| formula | space group | method | calculated electronic band gap [eV] |
|---|---|---|---|
| ordered Sb2S1.5Te1.5 | Cm, no. 8 | HSE06@PBE | 0.54 |